rhombohedral La8As4PSe3 (R-3m, No. 166), point defect Y_La (next to 3 As and 3 Se), 1-in-16 replacement | AM05 (remark: doubtful: it includes the strain energy of another functional's geometry) | substitution energy E_sub 0.16 eV
hexagonal BaCu2Al3 (P6/mmm, No. 191), point defect Ni_Cu, 1-in-12 replacement | SevenNet-0 (machine-learned potential) | substitution energy E_sub -0.52 eV
ZrSnS2Te2, point defect P_S (next to 2 Sn and 1 Zr) in a sheet, 1-in-12 replacement | SevenNet-0 (machine-learned potential) | substitution energy E_sub 0.99 eV
rhombohedral Cu2Al5 (R-3m, No. 166), point defect Ga_Al (next to 12 Al), 1-in-35 replacement | PET-OMAD-S (machine-learned potential) | substitution energy E_sub 0.04 eV
trigonal SrMnCr2O8 (P-3, No. 147), point defect W_Cr, 1-in-6 replacement | HSE (remark: not the ground state; doubtful: it includes the strain energy of another functional's geometry) | substitution energy E_sub -2.62 eV
trigonal SrBi2O6 (P-31m, No. 162), point defect Y_Sr, 1-in-6 replacement | GAM (remark: doubtful: it includes the strain energy of another functional's geometry) | substitution energy E_sub -1.39 eV
rhombohedral Hf2Nb2VC5 (R3m, No. 160), point defect Ti_V, 1-in-4 replacement | r²SCAN | substitution energy E_sub -1.20 eV
plumboselite (Pb3SeO5) (Cmc21, No. 36), point defect Te_Se, 1-in-4 replacement | r²SCAN (remark: doubtful: it includes the strain energy of another functional's geometry) | substitution energy E_sub -0.33 eV
monoclinic strontium tungstate (C2/c, No. 15), point defect Si_W, 1-in-4 replacement | GGA-PBEsol (remark: doubtful: it relaxed to a cell whose proportions differ from the given one's by over 8%) | substitution energy E_sub 3.49 eV
Ti3IrRh2 (P4/mmm), V substituting for Ti (next to 8 Rh and 4 Ti), 1 in 12 | r²SCAN | substitution energy E_sub 0.80 eV
C15 TaV2, point defect Li_V, 1-in-16 replacement | GGA-PBEsol | substitution energy E_sub 1.84 eV
post-perovskite magnesium metasilicate, point defect Hf_Mg, 1-in-12 replacement | HSE (remark: doubtful: two programs disagree under PBEsol) | substitution energy E_sub 4.03 eV
tetragonal SrMgTiPt2 (I-4m2, No. 119), point defect Ca_Mg, 1-in-5 replacement | HSE (remark: doubtful: it includes the strain energy of another functional's geometry) | substitution energy E_sub 0.88 eV
triclinic Bi4STe5 (P1, No. 1), point defect Sn_Bi (site 4 of 4), 1-in-12 replacement | DFT-LDA (remark: doubtful: it includes the strain energy of another functional's geometry) | substitution energy E_sub 0.03 eV
Fe3O4 (Amm2), B substituting for O (site 2 of 3), 1 in 24 | r²SCAN | substitution energy E_sub 6.13 eV
trigonal MgYIn (P31m, No. 157), point defect Cd_Mg, 1-in-9 replacement | r²SCAN (remark: doubtful: it includes the strain energy of another functional's geometry) | substitution energy E_sub -0.08 eV
1T-ZrTe2 (P-3m1), Na substituting for Zr, 1 in 9 | HSE06+D3(BJ) | substitution energy E_sub 3.27 eV
trigonal Na3CrCl6 (P-31c, No. 163), point defect Br_Cl, 1-in-24 replacement | r²SCAN | substitution energy E_sub 0.46 eV
rhombohedral Hf3ZrC2N2 (R3m, No. 160), point defect Si_C (next to 3 Hf and 3 Zr), 1-in-8 replacement | GGA-PBEsol | substitution energy E_sub 3.78 eV
K3ScCl6 (R-3), Y substituting for Sc, 1 in 4 | HSE | substitution energy E_sub -0.69 eV
monoclinic Hf2Ta3Nb3C8 (C2/m, No. 12), point defect Zr_Hf, 1-in-4 replacement | r2SCAN+rVV10 (remark: doubtful: it includes the strain energy of another functional's geometry) | substitution energy E_sub 0.18 eV
ζ′-Au5Sn, point defect Ta_Au (next to 10 Au and 2 Sn), 1-in-20 replacement | r2SCAN+rVV10 (remark: doubtful: it includes the strain energy of another functional's geometry) | substitution energy E_sub 0.52 eV
cubic barium stannate, point defect W_Sn, 1-in-8 replacement | optB88-vdW (remark: doubtful) | substitution energy E_sub -1.07 eV
orthorhombic EuSeO3Cl (Pnma, No. 62), point defect Cr_Se, 1-in-4 replacement | GGA-PBEsol | substitution energy E_sub -2.91 eV
monoclinic YAg8Al4 (C2/m, No. 12), point defect Tl_Al, 1-in-8 replacement | PET-OMat-S (machine-learned potential) | substitution energy E_sub 1.43 eV
MnCuGa (P63/mmc), Au substituting for Cu, 1 in 12 | DFT-LDA (remark: doubtful: it includes the strain energy of another functional's geometry) | substitution energy E_sub 0.31 eV
tetragonal Ti2Co3Al3 (P4mm, No. 99), point defect Zn_Al (12-fold site), 1-in-12 replacement | MACE-MPA-0 (machine-learned potential) | substitution energy E_sub 0.43 eV
modified-fluorite ruthenium dioxide, point defect Ir_Ru, 1-in-8 replacement | HSE | substitution energy E_sub 0.39 eV
beta-indium monoselenide, point defect Hg_In, 1-in-16 replacement | PET-OMat-S+D3(BJ) (machine-learned potential) | substitution energy E_sub 0.91 eV
tetragonal MnPd4Cu3 (P4/mmm, No. 123), point defect Ag_Cu (site 2 of 3), 1-in-12 replacement | N12 (remark: not the ground state; doubtful: it includes the strain energy of another functional's geometry) | substitution energy E_sub 0.43 eV
BeCu2SiTe4 (I-42m), Sb substituting for Te, 1 in 16 | HSE (remark: doubtful: it includes the strain energy of another functional's geometry) | substitution energy E_sub 1.06 eV
β-MoSi2 (P6222), Sn substituting for Si, 1 in 18 | WC (remark: doubtful: it includes the strain energy of another functional's geometry) | substitution energy E_sub 1.93 eV